Computed values

According to GGA-PBEsol, ZrTa2B3 (P-3m1) has a density of 10.66 g/cm³, a mean distance to the nearest neighbour of 2.309 Å, a lattice constant a of 3.286 Å, a lattice constant c of 8.087 Å and a mean distance from the B site to its 6 nearest neighbours of 2.328 Å.

According to GGA-PBE, HgCo2O3 (Cm) has a density of 7.084 g/cm³, a mean distance to the nearest neighbour of 1.940 Å, a lattice constant a of 11.74 Å, a lattice constant b of 3.357 Å, a lattice constant c of 8.872 Å and a β of the conventional cell of 100.7 °.

According to GGA-PBEsol, Ni4TiSnO8 (F-43m) (remark: not the ground state) has a density of 5.977 g/cm³, a mean distance to the nearest neighbour of 1.945 Å, a lattice constant a of 8.379 Å and a mean distance from the Sn site to its 4 nearest neighbours of 1.983 Å.

At the GGA-PBEsol level, Cs4Sb3Cl3 (Cm) shows a density of 3.620 g/cm³, a mean distance to the nearest neighbour of 3.137 Å, a lattice constant a of 11.76 Å, a lattice constant b of 9.473 Å, a lattice constant c of 9.494 Å and a β of the conventional cell of 119.5 °.